First-principles data

formula & theory & remark & diffusion barrier of the Mo_WV_W pair along [1$\bar{1}$0] [eV] & diffusion barrier of the Mo_WV_W pair along [11$\bar{1}$] [eV] \\
\hline
Mo diffusion along the Σ3 (112)[1-10] symmetric tilt grain boundary in bcc W & GGA-PBEsol & the same calculation in r2SCAN missed its lab check & 1.63 & 1.38 \\